Computed values

Formula	Case	Method	Remark	Harm. freq. [cm^-1]
pristine Si(001)(2×1)	band of the rock of SiH2 bonded to C and Si (mixed with the motion of the slab's own bonds; one mode per cell) at the reacting site after the step SiH3CH3(g) → SiH2CH3* + H* (at the two atoms of one dimer (bare Si and bare Si)), 2.4 nm² cell	r²SCAN+rVV10	the product may have lower forms	450